Simulation summary

Crystal	Space group	System	Method	Remark	Result
the reaction AlH2* → AlH* + H* on W(110)	-	-	r2SCAN+rVV10//rev-vdW-DF2	the same calculation in rev-vdW-DF2 missed its lab check	activation barrier from the adsorbed reactant 0.07 eV
the aqueous cleavage of the Ge-O bond of Ge(OH)3-OSiH3 (a cluster model of SiGe's oxide) by two HF	-	3 further explicit waters, etchant at 1 mol/L, its parts already together, an alternative to the lowest path found, associative path	ωB97M-V/SMD//B3LYP-D4	this method missed its lab check	Gibbs energy barrier at 25 °C (largest rise from the reactants or any minimum reached first) 40.1 kJ/mol
2,2,6,6-tetramethyl-3,5-heptanedione (enol) adsorbed on amorphous SiO2 with 2.1 OSiMe3 and 2.1 OH per nm²	-	coverage 0.69 per nm², reacted: C12H23O2 (with CH3 from the surface, on Si)	RPBE-D3//r2SCAN+rVV10	not checked against measurements; one small patch, and a learned potential made the glass; the surface is metastable, as it has a lower form; other products may be lower	reactive adsorption energy from the gas (negative if exothermic) -0.83 eV
Ge-Ge scission by OH⁻(aq) (Ge model cluster: Ge(GeH3)F2-GeH3)	-	3 further explicit waters, etchant at 1 mol/L, associative path	B3LYP-D4/C-PCM	this method missed its lab check; ωB97M-V's barriers for Ge and SiGe are far above those from measured etch rates	Gibbs energy rise at 25 °C (between the two points that set ωB97M-V's barrier) 101.5 kJ/mol
gas-phase dissociative ionization e⁻ + GaMe2(NHMe) → GaMe2 + NHMe⁺ (rearranged) + 2 e⁻	-	-	PBE0-D3(BJ)//ωB97X-D3(BJ)	not checked against measurements	thermochemical threshold energy at 0 K 9.62 eV
amorphous HfAl2O5	-	reaction Al-O + H2O → Al-OH + H-O of one molecule with one Al-O bond, at one 1.75 Å bond picked as typical, with the attacked Al bonded to 4 O, and the leaving O to 1 Al and 2 Hf at angles of 96° and 126° to the bond	r2SCAN+rVV10	this method missed its lab check on reaction energies; a learned potential made the glass; other bonds change too; the search is unsure in glasses with a metal; the attacked bond doesn't fully break; includes a lasting rearrangement of the glass	free energy of reaction (each gas at 1 bar, 25 °C) 0.87 eV; free energy of reaction (each gas at 1 bar, 400 °C) 1.50 eV; free energy of reaction (each gas at 1 bar, 900 °C) 2.30 eV
TaNF2_ad on N-term. ε-TaN(10-11)	-	-	rev-vdW-DF2	-	net Bader charge on the adsorbate -0.54 e; work function change on adsorption (one adsorbate per 1.12 nm²) 0.51 eV; highest harmonic wavenumber of the adsorbate 685 cm-1
a-InGaZnO4 obtained at a quenching rate of 3 K ps⁻¹	-	Zn atom (bonded to 4 O at 1.95 to 2.06 Å), defect-free, quenched sample 7	LAK on r2SCAN geometries	such values missed their lab check; a learned potential made the glass	quadrupole coupling C_Q of ⁶⁷Zn 29.0 MHz
the aqueous cleavage of the Si-Si bond of SiH(OSiH3)2-SiH3 (a cluster model of silicon's native oxide) by F⁻	-	3 further explicit waters, etchant at 1 mol/L, associative path	ωB97M-V/SMD//B3LYP-D4	this method missed its lab check; the change with temperature is unreliable; B3LYP-D4 and ωB97M-V disagree, so the saddle may be misplaced	Gibbs energy barrier at 80 °C (largest rise from the reactants or any minimum reached first) 60.6 kJ/mol; log10 of the Eyring rate per bond in s⁻¹ (80 °C, 1 mol/L of etchant) 3.9
rutile TiO2 with 2 Y for Ti and 1 O vacancy in 8 formula units	-	lowest arrangement found, (101) film clamped to the lattice of SnO2, space group P1, the ideal rutile cell's axes	r2SCAN+rVV10	not checked against measurements; undoped rutile TiO2 comes out much too soft; includes local shifts around the defects	mean polar displacement of Ti along a 0.082 Å; mean polar displacement of Ti along b 0.082 Å; mean polar displacement of Ti along c 0.002 Å; ionic polarization from formal charges 10.3 μC/cm²
cubic SrTiO3	Pm-3m	Mo(i) defect	DD-RSH-CAM	a lower state may be missing; less sure for a partly filled d or f shell; an unsure finite-size correction; this method missed its lab check	transition level above valence band (+6/+5) 1.84 eV; transition level below conduction band (+6/+5) 2.43 eV
uncovered (111) face of CoSi2 with a terminal silicon–cobalt–silicon trilayer	-	Cl atom (in Cl3Hf; bonded to Hf, and to Si of the surface; one of 2 alike) of reacted HfCl4 (split into Cl3Hf (on Co and Si) and Cl (on Co and Si)), coverage 0.91 per nm²	RPBE ΔSCF on r2SCAN+rVV10 geometries	not checked against measurements; other products may be lower	core-level Cl 2p3/2 binding-energy shift (relative to Cl bonded to Hf in gaseous HfCl4, after adding the adsorbate-free surface's work function) -2.16 eV